DFT results

C on Si's site next to Te on Si's site in diamond cubic Si [Fd-3m] (charge +1, C3v symmetry, local vibrational mode: the only one, 2-fold degenerate) was studied in r²SCAN, where its ¹²C→¹³C isotope shift of the harmonic frequency for the defect's C atom equals -22.1 cm^-1.